Simulation summary

Formula, Symmetry, Method, Result
Ti6Ag5Au3, No. 38, GGA-PBEsol, average distance from Ag to its 10 nearest neighbors 2.822 angstrom
Cu5AgSn2Sb2, No. 6, GGA-PBEsol, average distance from Ag to its 10 nearest neighbors 2.801 angstrom; average distance from Cu to its 10 nearest neighbors 2.769 angstrom
Ti6Ag3Au5, No. 38, GGA-PBEsol, average distance from Ag to its 10 nearest neighbors 2.821 angstrom
Ag5Au3Al6, Amm2, GGA-PBEsol, average distance from Ag to its 10 nearest neighbors 2.792 angstrom